Computed values

When an O atom (bonded to 4 Zn at 1.91 to 2.05 Å) (the higher in coupling of 2 such) in amorphous ternary oxide containing gallium and zinc in a mole ratio of 1 to 5 (non-defective cell, melt-quench realization 6) is calculated with r²SCAN (remark: such values missed their lab check; a learned potential made the glass), the ¹⁷O NMR quadrupolar coupling parameter C_Q is 3.09 MHz and the asymmetry parameter η of the electric field gradient tensor is 0.84.
We ran LAK on r²SCAN geometries on an O atom (bonded to 1 In and 2 Ga; 3.06 Å from the defect) at interstitial H (charge +1; as a hydroxyl; nearest metals Ga at 2.4 Å, Ga at 2.5 Å, In at 2.6 Å, Ga at 2.9 Å and In at 3.3 Å) in amorphous ternary oxide containing indium and gallium in a mole ratio of 1 to 2 (remark: such values missed their lab check; a learned potential made the glass; includes a lasting rearrangement of the glass) and found that its ¹⁷O NMR quadrupolar coupling parameter C_Q is 3.94 MHz.
We ran LAK on r²SCAN geometries on an O atom (bonded to 2 In and 2 Zn; 3.54 Å from the defect) at an O vacancy (charge +2; the missing O was bonded to 4 Zn; nearest metals Zn at 2.1 Å, Zn at 2.4 Å, Zn at 2.5 Å, Zn at 3.1 Å and Zn at 3.2 Å) in amorphous ternary oxide containing indium and zinc in a mole ratio of 1 to 5 (remark: such values missed their lab check; a learned potential made the glass; includes a lasting rearrangement of the glass; the sign means little, as η is near 1) and found that its ¹⁷O NMR quadrupolar coupling parameter C_Q is -1.91 MHz.
When an O atom (bonded to 2 Ga and 1 Zn; 2.67 Å from the defect) at an O vacancy (charge +2; the missing O was bonded to 1 Ga and 2 Zn; nearest metals Ga at 2.3 Å, Zn at 2.4 Å, Zn at 2.9 Å, Ga at 2.9 Å and Ga at 3.1 Å) in amorphous ternary oxide containing gallium and zinc in a mole ratio of 1 to 1 is calculated with HSE06 on r²SCAN geometries (remark: such values missed their lab check; a learned potential made the glass), the ¹⁷O NMR quadrupolar coupling parameter C_Q is 7.03 MHz.
We ran HSE06 on r²SCAN geometries on an O atom (bonded to 2 Ga and 1 Zn; 2.33 Å from the defect) at an O vacancy (charge +2; the missing O was bonded to 1 In and 2 Ga; nearest metals Ga at 2.0 Å, In at 2.1 Å, In at 2.8 Å, Ga at 3.0 Å and Ga at 3.1 Å) in a-InGaZnO4 (cooling rate 270 K/ps) (remark: such values missed their lab check; a learned potential made the glass) and found that its ¹⁷O NMR quadrupolar coupling parameter C_Q is 5.84 MHz.
When an O atom (bonded to 3 Ga at 1.86 to 2.20 Å) in amorphous ternary oxide containing indium and gallium in a mole ratio of 1 to 5 (non-defective cell, melt-quench realization 8) is calculated with r²SCAN (remark: such values missed their lab check; a learned potential made the glass), the ¹⁷O NMR quadrupolar coupling parameter C_Q is 3.26 MHz and the asymmetry parameter η of the electric field gradient tensor is 0.39.
We ran r²SCAN on an O atom (bonded to 2 In and 1 Ga at 1.84 to 2.06 Å) in amorphous In-Ga-Zn-O (In:Ga:Zn = 4:1:1) (non-defective cell, melt-quench realization 6) (remark: such values missed their lab check; a learned potential made the glass) and found that its ¹⁷O NMR quadrupolar coupling parameter C_Q is 5.28 MHz and its asymmetry parameter η of the electric field gradient tensor is 0.25.
We ran r²SCAN on an O atom (bonded to 2 In and 1 Zn; 3.33 Å from the defect) at interstitial H (charge -1; as a hydroxyl; nearest metals Zn at 2.5 Å, Zn at 2.6 Å, Zn at 2.7 Å, Zn at 2.8 Å and Zn at 2.9 Å) in amorphous ternary oxide containing indium and zinc in a mole ratio of 1 to 2 (remark: such values missed their lab check; a learned potential made the glass; it may ionize in a larger cell; metals trap two of the electrons, and in HSE06 such forms are almost never as stable as charge +1; includes a lasting rearrangement of the glass) and found that its ¹⁷O NMR quadrupolar coupling parameter C_Q is 5.17 MHz and its asymmetry parameter η of the electric field gradient tensor is 0.77.
When an O atom (bonded to 2 In and 1 Ga; 3.26 Å from the defect) at an O vacancy (charge 0; the missing O was bonded to 3 In and 1 Ga; nearest metals In at 1.7 Å, In at 2.3 Å, Ga at 2.5 Å, Ga at 2.8 Å and In at 2.8 Å) in amorphous In-Ga-Zn-O (In:Ga:Zn = 2:3:1) is calculated with r²SCAN (remark: such values missed their lab check; a learned potential made the glass), the ¹⁷O NMR quadrupolar coupling parameter C_Q is 5.12 MHz and the asymmetry parameter η of the electric field gradient tensor is 0.44.
When an O atom (bonded to 1 In and 3 Zn; to 1 In and 2 Zn without the defect; 2.72 Å from the defect) at an O vacancy (charge 0; the missing O was bonded to 4 Zn; nearest metals Zn at 1.2 Å, Zn at 1.5 Å, Zn at 2.6 Å, Zn at 3.0 Å and Zn at 3.0 Å) in amorphous ternary oxide containing indium and zinc in a mole ratio of 1 to 3 is calculated with r²SCAN (remark: such values missed their lab check; a learned potential made the glass; it may ionize in a larger cell; includes a lasting rearrangement of the glass), the ¹⁷O NMR quadrupolar coupling parameter C_Q is 1.80 MHz and the asymmetry parameter η of the electric field gradient tensor is 0.20.
When an O atom (bonded to 2 In and 2 Zn at 1.95 to 2.21 Å) in amorphous ternary oxide containing indium and zinc in a mole ratio of 2 to 1 (non-defective cell, melt-quench realization 5) is calculated with r²SCAN (remark: such values missed their lab check; a learned potential made the glass), the ¹⁷O NMR quadrupolar coupling parameter C_Q is 1.64 MHz and the asymmetry parameter η of the electric field gradient tensor is 0.69.
We ran HSE06 on r²SCAN geometries on an O atom (bonded to 2 Ga and 1 Zn; 3.85 Å from the defect) at interstitial H (charge +1; as a hydroxyl; nearest metals Ga at 2.3 Å, Zn at 2.4 Å, Zn at 2.8 Å, Ga at 3.0 Å and Ga at 3.3 Å) in amorphous ternary oxide containing gallium and zinc in a mole ratio of 5 to 1 (remark: such values missed their lab check; a learned potential made the glass) and found that its ¹⁷O NMR quadrupolar coupling parameter C_Q is 6.79 MHz.
We ran HSE06 on r²SCAN geometries on an O atom (bonded to 3 In at 2.05 to 2.16 Å) in amorphous In-Ga-Zn-O (In:Ga:Zn = 5:1:6) (non-defective cell, melt-quench realization 5) (remark: such values missed their lab check; a learned potential made the glass) and found that its ¹⁷O NMR quadrupolar coupling parameter C_Q is 5.95 MHz.
We ran r²SCAN on an O atom (neighbours Ga at 1.93 Å (which has 4 O), Zn at 2.02 Å (4 O), Zn at 2.02 Å (4 O), In at 2.11 Å (4 O); 3.98 Å from the defect) at an O vacancy (charge 0; the missing O was bonded to 1 In, 2 Ga and 1 Zn; nearest metals In at 1.6 Å, Ga at 2.0 Å, Zn at 2.1 Å, Ga at 2.2 Å and Zn at 3.6 Å) in amorphous In-Ga-Zn-O (In:Ga:Zn = 1:3:2) (remark: such values missed their lab check; a learned potential made the glass) and found that its ¹⁷O NMR quadrupolar coupling parameter C_Q is -1.75 MHz and its asymmetry parameter η of the electric field gradient tensor is 0.56.
We ran r²SCAN on an O atom (bonded to 3 In; 3.15 Å from the defect) at interstitial H (charge -1; as H on metal; nearest metals In at 1.8 Å, In at 2.2 Å, Zn at 2.8 Å, In at 3.2 Å and Ga at 3.4 Å) in amorphous In-Ga-Zn-O (In:Ga:Zn = 3:2:1) (remark: such values missed their lab check; a learned potential made the glass; usually not the lowest form at this charge) and found that its ¹⁷O NMR quadrupolar coupling parameter C_Q is 5.89 MHz and its asymmetry parameter η of the electric field gradient tensor is 0.12.
We ran LAK on r²SCAN geometries on an O atom (neighbours Ga at 1.84 Å (which has 4 O), Zn at 1.87 Å (4 O), Ga at 1.93 Å (3 O); 2.63 Å from the defect) at an O vacancy holding one H (charge -1; as H on metal; the missing O was bonded to 2 Ga and 2 Zn; nearest metals Zn at 1.8 Å, Zn at 2.2 Å, Ga at 2.7 Å, Ga at 3.1 Å and Ga at 3.4 Å) in amorphous In-Ga-Zn oxide (In:Ga:Zn = 1:3:6) (remark: such values missed their lab check; a learned potential made the glass; it may ionize in a larger cell; metals trap two of the electrons, and in HSE06 such forms are almost never as stable as charge +1) and found that its ¹⁷O NMR quadrupolar coupling parameter C_Q is 3.93 MHz and its asymmetry parameter η of the electric field gradient tensor is 0.62.
When an O atom (bonded to 2 In, 1 Ga and 1 Zn at 1.86 to 2.17 Å) in amorphous In-Ga-Zn-O (In:Ga:Zn = 3:1:1) (non-defective cell, melt-quench realization 8) is calculated with HSE06 on r²SCAN geometries (remark: such values missed their lab check; a learned potential made the glass), the ¹⁷O NMR quadrupolar coupling parameter C_Q is 4.42 MHz.
We ran r²SCAN on an O atom (bonded to 1 In, 1 Ga and 1 Zn; 3.07 Å from the defect) at an O vacancy (charge +2; the missing O was bonded to 2 Ga and 2 Zn; nearest metals Ga at 2.1 Å, Zn at 2.2 Å, Zn at 2.4 Å, Ga at 2.4 Å and Zn at 3.2 Å) in amorphous In-Ga-Zn-O (In:Ga:Zn = 2:1:3) (remark: such values missed their lab check; a learned potential made the glass) and found that its ¹⁷O NMR quadrupolar coupling parameter C_Q is 5.80 MHz and its asymmetry parameter η of the electric field gradient tensor is 0.75.
We ran LAK on r²SCAN geometries on an O atom (bonded to 2 In and 1 Ga; 2.68 Å from the defect) at interstitial H (charge -1; as a hydroxyl; nearest metals Ga at 2.3 Å, Ga at 2.4 Å, In at 2.6 Å, In at 2.8 Å and Ga at 3.0 Å) in amorphous ternary oxide containing indium and gallium in a mole ratio of 2 to 1 (remark: such values missed their lab check; a learned potential made the glass; it may ionize in a larger cell; metals trap two of the electrons, and in HSE06 such forms are almost never as stable as charge +1; includes a lasting rearrangement of the glass) and found that its ¹⁷O NMR quadrupolar coupling parameter C_Q is 5.03 MHz.
When an O atom (bonded to 4 In at 2.15 to 2.26 Å) in amorphous ternary oxide containing indium and zinc in a mole ratio of 5 to 1 (non-defective cell, melt-quench realization 6) is calculated with r²SCAN (remark: such values missed their lab check; a learned potential made the glass), the ¹⁷O NMR quadrupolar coupling parameter C_Q is 2.36 MHz and the asymmetry parameter η of the electric field gradient tensor is 0.54.
When an O atom (bonded to 4 In; 2.66 Å from the defect) at an O vacancy holding one H (charge +1; as H on metal; the missing O was bonded to 4 In; nearest metals In at 1.9 Å, In at 2.3 Å, In at 2.6 Å, In at 2.8 Å and In at 3.3 Å) in amorphous ternary oxide containing indium and gallium in a mole ratio of 3 to 1 is calculated with HSE06 on r²SCAN geometries (remark: such values missed their lab check; a learned potential made the glass; the sign means little, as η is near 1), the ¹⁷O NMR quadrupolar coupling parameter C_Q is -1.06 MHz.
When an O atom (bonded to 2 Ga and 1 Zn; 3.51 Å from the defect) at interstitial H (charge +1; as a hydroxyl; nearest metals Zn at 2.4 Å, Ga at 2.5 Å, Ga at 2.8 Å, Ga at 2.8 Å and Ga at 2.9 Å) in amorphous ternary oxide containing gallium and zinc in a mole ratio of 2 to 1 is calculated with HSE06 on r²SCAN geometries (remark: such values missed their lab check; a learned potential made the glass; includes a lasting rearrangement of the glass), the ¹⁷O NMR quadrupolar coupling parameter C_Q is 2.30 MHz.
When an O atom (bonded to 2 Ga and 2 Zn; to 1 In, 1 Ga and 2 Zn without the defect; 2.58 Å from the defect) at an O vacancy holding one H (charge +1; as H on metal; the missing O was bonded to 2 Ga and 1 Zn; nearest metals Ga at 1.7 Å, Zn at 2.1 Å, Ga at 2.8 Å, Zn at 2.9 Å and In at 3.4 Å) in amorphous In-Ga-Zn-O (In:Ga:Zn = 2:1:2) is calculated with LAK on r²SCAN geometries (remark: such values missed their lab check; a learned potential made the glass; includes a lasting rearrangement of the glass), the ¹⁷O NMR quadrupolar coupling parameter C_Q is 3.36 MHz.
When an O atom (bonded to 3 In; 3.36 Å from the defect) at interstitial H (charge +1; as a hydroxyl; nearest metals Ga at 2.4 Å, Ga at 2.7 Å, In at 2.8 Å, In at 2.8 Å and In at 2.8 Å) in amorphous ternary oxide containing indium and gallium in a mole ratio of 1 to 1 is calculated with HSE06 on r²SCAN geometries (remark: such values missed their lab check; a learned potential made the glass), the ¹⁷O NMR quadrupolar coupling parameter C_Q is 5.40 MHz.